DFT results

[r2SCAN meta-GGA] MoCrPt14 in P4/mmm, neutral platinum vacancy (V_Pt) (site 3 of 5), 32-site supercell: N(E) within ~0.4 eV of E_F = 1.125 states/eV per atom, electron spin polarization in an energy window around E_F = 12.02 %, largest single-site spin moment (m_max) = 3.213 Bohr magnetons
[vdW-DF-cx] GaAl5 in P-3m1: N(E) within ~0.4 eV of E_F = 0.406 states/eV per atom
[GGA-PBEsol] Sr2Al3Sn in R-3m, aluminum-site thallium (Tl_Al), 1/12 substitution: N(E) within ~0.4 eV of E_F = 0.423 states/eV per atom
[DFT-LDA] Y2Pd6P3 in P31m: N(E) within ~0.4 eV of E_F = 0.433 states/eV per atom
[GGA-PBEsol] trivanadium tetrasulfide in P63/m: N(E) within ~0.4 eV of E_F = 0.567 states/eV per atom
[DFT-LDA] Zr2Ti2CuAg in P4mm: N(E) within ~0.4 eV of E_F = 0.895 states/eV per atom
[HSE06 hybrid DFT] Sc8C2N3 in C2/m, carbon-site silicon (Si_C), 1/4 substitution (remark: doubtful: the average over energy may be far from the value at the Fermi level itself, and can even change the other way): N(E) within ~0.4 eV of E_F = 0.297 states/eV per atom
[GGA-PBEsol] Fe4Ir7Ni in P-3m1, iron-site zinc (Zn_Fe) (site 2 of 2), x_Zn = 25%: N(E) within ~0.4 eV of E_F = 1.052 states/eV per atom, electron spin polarization in an energy window around E_F = 6.52 %, net spin magnetization integrated over the cell = 6.562 Bohr magnetons, largest single-site spin moment (m_max) = 2.391 Bohr magnetons
[optB88-vdW] AgAl5 in P3m1: N(E) within ~0.4 eV of E_F = 0.372 states/eV per atom
[r2SCAN meta-GGA] Y5ZrN6 in C2/m, C substituting for N (site 1 of 2), 1 in 18: N(E) within ~0.4 eV of E_F = 0.103 states/eV per atom
[GGA-PBEsol] Ca4RhPd3 in P4/mmm, neutral rhodium-on-calcium antisite defect (Rh_Ca), 32-site supercell: N(E) within ~0.4 eV of E_F = 0.533 states/eV per atom
[SOGGA] CaAg6In6 in C2/m, neutral interstitial carbon atom (C_i), 26-site supercell: N(E) within ~0.4 eV of E_F = 0.329 states/eV per atom
[r2SCAN meta-GGA] V2W5Mo5 in C2/m, neutral V vacancy, 36-atom cell: N(E) within ~0.4 eV of E_F = 0.516 states/eV per atom
[LAK] Hf5ZrAlAs2 in Amm2: N(E) within ~0.4 eV of E_F = 0.317 states/eV per atom
[GGA-PBEsol] NbVO4 in Cmcm: N(E) within ~0.4 eV of E_F = 0.445 states/eV per atom, electron spin polarization in an energy window around E_F = 96.46 %, largest single-site spin moment (m_max) = 1.689 Bohr magnetons
[vdW-DF-C09] Y4CoIrPd in P2/m: N(E) within ~0.4 eV of E_F = 0.599 states/eV per atom
[HLE17] Sc8As4S3 in C2/m, neutral arsenic-on-sulfur antisite defect (As_S) (site 1 of 2), 30-site supercell: N(E) within ~0.4 eV of E_F = 0.507 states/eV per atom
[MS-B86bl] Sc4SnBiN2 in P-6m2: N(E) within ~0.4 eV of E_F = 0.439 states/eV per atom
[r2SCAN+SOC] Mg2LaZn3 in P6/mmm, Cd substituting for Mg, 1 in 12: N(E) within ~0.4 eV of E_F = 0.401 states/eV per atom
[GGA-PBEsol] In in I4/mmm, Pt substituting for In, 1 in 32: N(E) within ~0.4 eV of E_F = 0.444 states/eV per atom
[HISS] MgPtPdAg in Pmmm, neutral Pd-on-Mg antisite, 32-atom cell: N(E) within ~0.4 eV of E_F = 0.288 states/eV per atom
[r2SCAN meta-GGA] Fe3Pt4PdNi4 in Pm, neutral interstitial carbon atom (C_i), 24-site supercell: N(E) within ~0.4 eV of E_F = 0.661 states/eV per atom, electron spin polarization in an energy window around E_F = -54.75 %, net spin magnetization integrated over the cell = 28.55 Bohr magnetons, largest single-site spin moment (m_max) = 3.450 Bohr magnetons
[WC] SrAuP in Pmmm, neutral gold-on-phosphorus antisite defect (Au_P), 24-site supercell: N(E) within ~0.4 eV of E_F = 0.282 states/eV per atom
[r2SCAN+D3(BJ)-ATM] ZrSnPt3Se10 in P3m1, neutral selenium vacancy (V_Se) (site 5 of 10), 45-site supercell: N(E) within ~0.4 eV of E_F = 0.131 states/eV per atom